DFT results

sX-LDA gives a neutral tellurium-on-selenium antisite (next to 3 Mo) in a sheet of Mo2WSe3Te3 (supercell size: 27 atoms) (remark: doubtful) an electron affinity of 3.58 eV.
r2SCAN gives In3HfSc2 (P4/mmm, tetragonal) a formation energy of -0.44 eV per atom.
PBEsol predicts that CdRb2O2 (Pbcn, orthorhombic) has a volume of 20.9 Å³ per atom.
r2SCAN predicts that an antimony-for-cadmium substitution (site 2 of 2) in Zn3Cd2MgSe6 (Cm, monoclinic) (1 out of 6) has a theoretical widest gap near the Fermi level of 1.148 eV and a theoretical gap between filled and empty levels of 0.000 eV.
r²SCAN+D3(BJ) gives an atomically thin sheet of SnTaZr2Se8 (Pm, monoclinic) (2-layer stack) a work function of 5.44 eV.
r²SCAN-L gives a mercury-for-aluminum substitution in AlCu2Ti (Fm-3m, cubic) (1 out of 8) (remark: doubtful: it includes the strain energy of another functional's geometry) a substitution energy of 1.30 eV.
HSE06 predicts that Mg2TeS (Cm, monoclinic) has an elastic Debye temperature of 249.2 K.
WC predicts that the (110) surface of InPd4Pt2 (C2/m, monoclinic) (t_film = 10.7 Å) has a work function of 4.82 eV.